First-principles data

At the r2SCAN+rVV10 level, Ti2Nb3Ni5 (P4/mmm, No. 123) shows a ΔH_f of -0.21 eV per atom.

At the AM05 level, Li2ScGaSe2Te2 (P1, No. 1) (remark: doubtful: it includes the strain energy of another functional's geometry) shows a ΔH_f of -0.94 eV per atom.

At the HSE06 hybrid DFT level, CrIr3 (Cmcm, No. 63) (remark: doubtful: it includes the strain energy of another functional's geometry) shows a ΔH_f of 0.07 eV per atom.

According to RPA@r2SCAN, HfZrRuNi (P4mm, No. 99) (remark: doubtful: it includes the strain energy of another functional's geometry) has a ΔH_f of -0.53 eV per atom.

According to RPA@r2SCAN, CrVO4-type aluminium orthophosphate has a ΔH_f of -2.83 eV per atom. When AlPO4 (phase not stated) is measured, the formation enthalpy is -1733.8 kJ/mol (single crystal, 298 K).

At the r2SCAN meta-GGA level, Cr4AlN3 (P63/mmc) shows a ΔH_f of -0.56 eV per atom.

According to PBEsol+SOC, Zr2PbB (R-3m, No. 166) has a ΔH_f of -0.54 eV per atom.

At the HSE06 hybrid DFT level, MgGeTl2In2O8 (Cm) shows a ΔH_f of -1.38 eV per atom.

According to DFT (PBEsol), RbCaClBr2 (Cmcm, No. 63) has a ΔH_f of -2.18 eV per atom.

According to DFT (PBEsol), LaNi4Pb (Cmmm) has a ΔH_f of -0.22 eV per atom.

At the r2SCAN meta-GGA level, HgGaSbTe (R3m) shows a ΔH_f of -0.21 eV per atom.

According to DFT (PBEsol), BeHg3S4 (P-43m, No. 215) has a ΔH_f of -0.36 eV per atom.

At the DFT (PBEsol) level, ScV2Ga4 (I4/mmm, No. 139) shows a ΔH_f of -0.47 eV per atom.

According to PET-OMat-S (machine-learned potential), cobalt thiophosphate (CoPS3) (C2/m, No. 12) (remark: doubtful: it includes the strain energy of another functional's geometry) has a ΔH_f of -0.22 eV per atom.

According to DFT (PBEsol), Ag3RuF7 (Cm, No. 8) has a ΔH_f of -1.25 eV per atom.

At the HSE06 hybrid DFT level, ordered Cd0.75Zn0.25S0.75Se0.25 (P4/mmm, No. 123) (remark: doubtful: it includes the strain energy of another functional's geometry) shows a ΔH_f of -0.56 eV per atom.

At the DFT (PBEsol) level, Al5Sn3 (P4/mmm, No. 123) shows a ΔH_f of 0.12 eV per atom.

According to HSE06 hybrid DFT, Ca4Hf3TiO11 (Pm, No. 6) has a ΔH_f of -3.23 eV per atom.

At the r2SCAN meta-GGA level, CsBiSSe (R3m, No. 160) shows a ΔH_f of -0.91 eV per atom.

According to HSE06 hybrid DFT, CaCu2Ga (R-3m) has a ΔH_f of -0.28 eV per atom.

According to AM05, ordered Hg0.5Zn0.5S (R3m, No. 160) has a ΔH_f of -0.41 eV per atom.

According to BEEF-vdW, Pb3Ni2O5 (Cmmm, No. 65) (remark: doubtful: it includes the strain energy of another functional's geometry) has a ΔH_f of -0.85 eV per atom.

At the HSE06 hybrid DFT level, TaFeAs (P-62m) (remark: doubtful: it relaxed to a cell whose proportions differ from the given one's by over 8%) shows a ΔH_f of -0.27 eV per atom.

At the rSCAN level, GaAl5N5Sb (P3m1, No. 156) (remark: doubtful: it includes the strain energy of another functional's geometry) shows a ΔH_f of -1.29 eV per atom.